Calculated properties

In$_{4}$SbSe$_{3}$ (112) surface in #139 by r²SCAN+rVV10 -> work function 4.18 eV
NaAu$_{2}$Ga (101) surface in #62 by r²SCAN -> work function 3.25 eV
VMo$_{4}$Si$_{3}$ (112) surface in #140 by r²SCAN -> work function 4.25 eV
Zr3GeSi in Cmmm, (010) surface by r²SCAN -> work function 3.33 eV
Hf$_{6}$C (10$\bar{1}$0) surface in #162 by r²SCAN -> work function 3.26 eV
Fe$_{3}$Co$_{4}$Ge (01$\bar{1}$5) surface in #166 by r²SCAN -> work function 4.25 eV
V$_{4}$SiC$_{3}$ (10$\bar{1}$2) surface in #194 by r²SCAN -> work function 3.89 eV
Sc8RuAg2 in C2/m, (112) surface by r²SCAN -> work function 3.57 eV
Sr$_{3}$Cu$_{4}$Ge$_{4}$ (011) surface in #71 by r²SCAN -> work function 2.46 eV
NiAuGe$_{2}$ (10$\bar{1}$0) surface in #164, spin-paired calculation by r²SCAN -> work function 4.76 eV
NbRhSi (012) surface in #62 by r²SCAN -> work function 4.34 eV
Nb$_{2}$CuAl$_{3}$ (11$\bar{2}$3) surface in #166 by r²SCAN+rVV10 -> work function 4.37 eV